[r²SCAN+U] Fe2ZnBa2F14 [Pc]: effective density of valence states at 300 K = 7.5e+20 per cm³, distance to the next valence band of its spin = 0.00 eV, distance to the valence top of the other spin = 0.55 eV
[DFT (r2SCAN)] RhAgTlF6 [P312]: effective density of valence states at 300 K = 9.9e+20 per cm³, distance to the valence top of the other spin = 0.12 eV